DFT results

[HSE06] O vacancy holding two H in amorphous In-Ga oxide (In:Ga = 3:1), per-site values, averaged (remark: a learned potential made the glass; not checked against measurements): reaction energy of H2 gas with the vacancy to fill it, per H atom, charge 0 empty and 0 filled, Fermi level at the conduction band edge (CBM), negative if favorable = 0.18 eV, reaction energy of H2 gas with the vacancy to fill it, per H atom, charge +2 empty and 0 filled, Fermi level at the conduction band edge (CBM), negative if favorable = 0.58 eV
[HISS] H_O (one H on an O site) in amorphous In-Ga-Zn oxide with In:Ga:Zn = 5:1:6, per-site values, averaged (remark: a learned potential made the glass; not checked against measurements): reaction energy of H2 gas with the vacancy to fill it, per H atom, charge 0 empty and +1 filled, Fermi level at the conduction band edge (CBM), negative if favorable = -0.35 eV, reaction energy of H2 gas with the vacancy to fill it, per H atom, charge +2 empty and +1 filled, Fermi level at the conduction band edge (CBM), negative if favorable = -0.67 eV
[HSE06] two H trapped at one O vacancy in amorphous In–Ga–Zn–O with an In:Ga:Zn cation ratio of 10:1:1, per-site values, averaged (remark: a learned potential made the glass; not checked against measurements): reaction energy of H2 gas with the vacancy to fill it, per H atom, charge 0 empty and 0 filled, Fermi level at the conduction band edge (CBM), negative if favorable = 0.25 eV, reaction energy of H2 gas with the vacancy to fill it, per H atom, charge +2 empty and 0 filled, Fermi level at the conduction band edge (CBM), negative if favorable = 0.50 eV
[DD-PBE0] one H trapped in an O vacancy in amorphous Ga2O3, per-site values, averaged (remark: a learned potential made the glass; not checked against measurements): reaction energy of H2 gas with the vacancy to fill it, per H atom, charge 0 empty and +1 filled, Fermi level at the conduction band edge (CBM), negative if favorable = 0.74 eV, reaction energy of H2 gas with the vacancy to fill it, per H atom, charge +2 empty and +1 filled, Fermi level at the conduction band edge (CBM), negative if favorable = -1.82 eV
[DD-PBE0] an O vacancy holding one H in amorphous In-Zn oxide (In:Zn = 1:3), mean over sites (remark: a learned potential made the glass; not checked against measurements): reaction energy of H2 gas with the vacancy to fill it, per H atom, charge 0 empty and +1 filled, Fermi level at the conduction band edge (CBM), negative if favorable = -0.33 eV, reaction energy of H2 gas with the vacancy to fill it, per H atom, charge +2 empty and +1 filled, Fermi level at the conduction band edge (CBM), negative if favorable = -0.65 eV
[HISS] single H trapped at an O vacancy in amorphous Ga–Zn–O with an Ga:Zn cation ratio of 1:2, per-site values, averaged (remark: a learned potential made the glass; not checked against measurements): reaction energy of H2 gas with the vacancy to fill it, per H atom, charge 0 empty and +1 filled, Fermi level at the conduction band edge (CBM), negative if favorable = 0.14 eV, reaction energy of H2 gas with the vacancy to fill it, per H atom, charge +2 empty and +1 filled, Fermi level at the conduction band edge (CBM), negative if favorable = -1.59 eV
[r2SCAN] an O vacancy holding one H in amorphous In-Ga-Zn oxide (In:Ga:Zn = 3:1:1), mean over sites (remark: a learned potential made the glass; not checked against measurements): reaction energy of H2 gas with the vacancy to fill it, per H atom, charge 0 empty and +1 filled, Fermi level at the conduction band edge (CBM), negative if favorable = -0.85 eV, reaction energy of H2 gas with the vacancy to fill it, per H atom, charge +2 empty and +1 filled, Fermi level at the conduction band edge (CBM), negative if favorable = 0.01 eV
[r2SCAN] V_O–2H complex in low-density a-InGaZnO4 (4.75 g/cm³), per-site values, averaged (remark: a learned potential made the glass; not checked against measurements): reaction energy of H2 gas with the vacancy to fill it, per H atom, charge 0 empty and 0 filled, Fermi level at the conduction band edge (CBM), negative if favorable = 0.11 eV, reaction energy of H2 gas with the vacancy to fill it, per H atom, charge +2 empty and 0 filled, Fermi level at the conduction band edge (CBM), negative if favorable = -0.11 eV
[r2SCAN] O vacancy holding two H in amorphous In-Zn oxide (In:Zn = 1:5), per-site values, averaged (remark: a learned potential made the glass; not checked against measurements): reaction energy of H2 gas with the vacancy to fill it, per H atom, charge 0 empty and 0 filled, Fermi level at the conduction band edge (CBM), negative if favorable = -0.02 eV, reaction energy of H2 gas with the vacancy to fill it, per H atom, charge +2 empty and 0 filled, Fermi level at the conduction band edge (CBM), negative if favorable = 0.34 eV
[HSE06 (relaxed in HSE06)] two H trapped at one O vacancy in amorphous In–Ga–Zn–O with an In:Ga:Zn cation ratio of 2:1:1, per-site values, averaged (remark: a learned potential made the glass; not checked against measurements): reaction energy of H2 gas with the vacancy to fill it, per H atom, charge 0 empty and 0 filled, Fermi level at the conduction band edge (CBM), negative if favorable = 0.24 eV, reaction energy of H2 gas with the vacancy to fill it, per H atom, charge +2 empty and 0 filled, Fermi level at the conduction band edge (CBM), negative if favorable = 0.13 eV
[r2SCAN] two H trapped at one O vacancy in amorphous In–Ga–Zn–O with an In:Ga:Zn cation ratio of 4:1:1, per-site values, averaged (remark: a learned potential made the glass; not checked against measurements): reaction energy of H2 gas with the vacancy to fill it, per H atom, charge +2 empty and 0 filled, Fermi level at the conduction band edge (CBM), negative if favorable = 0.77 eV
[HSE06] H_O (one H on an O site) in amorphous In-Ga-Zn oxide with In:Ga:Zn = 1:2:1, mean over 3 sites with 1 In + 2 Ga + 1 Zn around the site (remark: a learned potential made the glass; not checked against measurements): reaction energy of H2 gas with the vacancy to fill it, per H atom, charge 0 empty and +1 filled, Fermi level at the conduction band edge (CBM), negative if favorable = -0.08 eV, reaction energy of H2 gas with the vacancy to fill it, per H atom, charge +2 empty and +1 filled, Fermi level at the conduction band edge (CBM), negative if favorable = -0.89 eV
[HSE06] H_O (one H on an O site) in amorphous In-Ga-Zn oxide with In:Ga:Zn = 4:2:3, mean over 3 sites with 1 In + 1 Ga + 1 Zn around the site (remark: a learned potential made the glass; not checked against measurements): reaction energy of H2 gas with the vacancy to fill it, per H atom, charge 0 empty and +1 filled, Fermi level at the conduction band edge (CBM), negative if favorable = -0.35 eV
[HSE06] an O vacancy holding one H in amorphous Ga-Zn oxide (Ga:Zn = 2:1), mean over 8 sites with 3 Ga around the site (remark: a learned potential made the glass; not checked against measurements): reaction energy of H2 gas with the vacancy to fill it, per H atom, charge 0 empty and +1 filled, Fermi level at the conduction band edge (CBM), negative if favorable = 0.29 eV, reaction energy of H2 gas with the vacancy to fill it, per H atom, charge +2 empty and +1 filled, Fermi level at the conduction band edge (CBM), negative if favorable = -0.91 eV
[DD-PBE0] single H trapped at an O vacancy in amorphous In–Ga–O with an In:Ga cation ratio of 1:2, per-site values, averaged (remark: a learned potential made the glass; not checked against measurements): reaction energy of H2 gas with the vacancy to fill it, per H atom, charge 0 empty and +1 filled, Fermi level at the conduction band edge (CBM), negative if favorable = 0.22 eV, reaction energy of H2 gas with the vacancy to fill it, per H atom, charge +2 empty and +1 filled, Fermi level at the conduction band edge (CBM), negative if favorable = -1.10 eV
[HSE06] H_O (one H on an O site) in amorphous In-Ga-Zn oxide with In:Ga:Zn = 2:1:3, per-site values, averaged (remark: a learned potential made the glass; not checked against measurements): reaction energy of H2 gas with the vacancy to fill it, per H atom, charge 0 empty and +1 filled, Fermi level at the conduction band edge (CBM), negative if favorable = -0.49 eV, reaction energy of H2 gas with the vacancy to fill it, per H atom, charge +2 empty and +1 filled, Fermi level at the conduction band edge (CBM), negative if favorable = -0.41 eV
[DD-PBE0] H_O (one H on an O site) in amorphous In-Ga-Zn oxide with In:Ga:Zn = 1:1:4, per-site values, averaged (remark: a learned potential made the glass; not checked against measurements): reaction energy of H2 gas with the vacancy to fill it, per H atom, charge 0 empty and +1 filled, Fermi level at the conduction band edge (CBM), negative if favorable = 0.06 eV, reaction energy of H2 gas with the vacancy to fill it, per H atom, charge +2 empty and +1 filled, Fermi level at the conduction band edge (CBM), negative if favorable = -1.17 eV
[DD-PBE0] an O vacancy holding two H in amorphous Ga-Zn oxide (Ga:Zn = 1:1), mean over sites (remark: a learned potential made the glass; not checked against measurements): reaction energy of H2 gas with the vacancy to fill it, per H atom, charge 0 empty and 0 filled, Fermi level at the conduction band edge (CBM), negative if favorable = 0.07 eV, reaction energy of H2 gas with the vacancy to fill it, per H atom, charge +2 empty and 0 filled, Fermi level at the conduction band edge (CBM), negative if favorable = -1.08 eV
[HISS] an O vacancy holding one H in amorphous Ga-Zn oxide (Ga:Zn = 5:1), mean over sites (remark: a learned potential made the glass; not checked against measurements): reaction energy of H2 gas with the vacancy to fill it, per H atom, charge 0 empty and +1 filled, Fermi level at the conduction band edge (CBM), negative if favorable = 0.70 eV, reaction energy of H2 gas with the vacancy to fill it, per H atom, charge +2 empty and +1 filled, Fermi level at the conduction band edge (CBM), negative if favorable = -1.56 eV
[HSE06] single H trapped at an O vacancy in amorphous In–Zn–O with an In:Zn cation ratio of 5:1, local coordination 3 In, mean of 3 sites (remark: a learned potential made the glass; not checked against measurements): reaction energy of H2 gas with the vacancy to fill it, per H atom, charge +2 empty and +1 filled, Fermi level at the conduction band edge (CBM), negative if favorable = -0.20 eV
[DD-PBE0] two H trapped at one O vacancy in amorphous In–Ga–Zn–O with an In:Ga:Zn cation ratio of 1:1:2, per-site values, averaged (remark: a learned potential made the glass; not checked against measurements): reaction energy of H2 gas with the vacancy to fill it, per H atom, charge 0 empty and 0 filled, Fermi level at the conduction band edge (CBM), negative if favorable = 0.11 eV, reaction energy of H2 gas with the vacancy to fill it, per H atom, charge +2 empty and 0 filled, Fermi level at the conduction band edge (CBM), negative if favorable = -0.61 eV
[HSE06] two H trapped at one O vacancy in amorphous In–Ga–Zn–O with an In:Ga:Zn cation ratio of 1:3:6, per-site values, averaged (remark: a learned potential made the glass; not checked against measurements): reaction energy of H2 gas with the vacancy to fill it, per H atom, charge 0 empty and 0 filled, Fermi level at the conduction band edge (CBM), negative if favorable = 0.06 eV, reaction energy of H2 gas with the vacancy to fill it, per H atom, charge +2 empty and 0 filled, Fermi level at the conduction band edge (CBM), negative if favorable = -0.18 eV
[DD-PBE0] an O vacancy holding one H in amorphous In-Zn oxide (In:Zn = 1:1), mean over sites (remark: a learned potential made the glass; not checked against measurements): reaction energy of H2 gas with the vacancy to fill it, per H atom, charge 0 empty and +1 filled, Fermi level at the conduction band edge (CBM), negative if favorable = -0.30 eV, reaction energy of H2 gas with the vacancy to fill it, per H atom, charge +2 empty and +1 filled, Fermi level at the conduction band edge (CBM), negative if favorable = -0.61 eV
[HISS] O vacancy holding two H in amorphous In-Ga oxide (In:Ga = 2:1), per-site values, averaged (remark: a learned potential made the glass; not checked against measurements; only 4 of 8 sites gave a value): reaction energy of H2 gas with the vacancy to fill it, per H atom, charge 0 empty and 0 filled, Fermi level at the conduction band edge (CBM), negative if favorable = -0.02 eV, reaction energy of H2 gas with the vacancy to fill it, per H atom, charge +2 empty and 0 filled, Fermi level at the conduction band edge (CBM), negative if favorable = 0.07 eV
[r2SCAN] H_O (one H on an O site) in amorphous In-Ga-Zn oxide with In:Ga:Zn = 3:2:1, per-site values, averaged (remark: a learned potential made the glass; not checked against measurements): reaction energy of H2 gas with the vacancy to fill it, per H atom, charge 0 empty and +1 filled, Fermi level at the conduction band edge (CBM), negative if favorable = -0.67 eV, reaction energy of H2 gas with the vacancy to fill it, per H atom, charge +2 empty and +1 filled, Fermi level at the conduction band edge (CBM), negative if favorable = -0.09 eV
[r2SCAN] O vacancy holding two H in amorphous In-Ga oxide (In:Ga = 1:5), per-site values, averaged (remark: a learned potential made the glass; not checked against measurements): reaction energy of H2 gas with the vacancy to fill it, per H atom, charge 0 empty and 0 filled, Fermi level at the conduction band edge (CBM), negative if favorable = 0.03 eV, reaction energy of H2 gas with the vacancy to fill it, per H atom, charge +2 empty and 0 filled, Fermi level at the conduction band edge (CBM), negative if favorable = -0.07 eV
[HSE06 (relaxed in HSE06)] an O vacancy holding one H in amorphous In-Zn oxide (In:Zn = 1:2), mean over sites (remark: a learned potential made the glass; not checked against measurements): reaction energy of H2 gas with the vacancy to fill it, per H atom, charge 0 empty and +1 filled, Fermi level at the conduction band edge (CBM), negative if favorable = -0.55 eV, reaction energy of H2 gas with the vacancy to fill it, per H atom, charge +2 empty and +1 filled, Fermi level at the conduction band edge (CBM), negative if favorable = -0.28 eV
[HISS] H_O (one H on an O site) in amorphous In-Ga-Zn oxide with In:Ga:Zn = 3:1:2, per-site values, averaged (remark: a learned potential made the glass; not checked against measurements): reaction energy of H2 gas with the vacancy to fill it, per H atom, charge 0 empty and +1 filled, Fermi level at the conduction band edge (CBM), negative if favorable = -0.41 eV, reaction energy of H2 gas with the vacancy to fill it, per H atom, charge +2 empty and +1 filled, Fermi level at the conduction band edge (CBM), negative if favorable = -0.55 eV
[HISS] two H trapped at one O vacancy in amorphous In–Ga–Zn–O with an In:Ga:Zn cation ratio of 2:3:1, per-site values, averaged (remark: a learned potential made the glass; not checked against measurements): reaction energy of H2 gas with the vacancy to fill it, per H atom, charge 0 empty and 0 filled, Fermi level at the conduction band edge (CBM), negative if favorable = 0.15 eV, reaction energy of H2 gas with the vacancy to fill it, per H atom, charge +2 empty and 0 filled, Fermi level at the conduction band edge (CBM), negative if favorable = -0.34 eV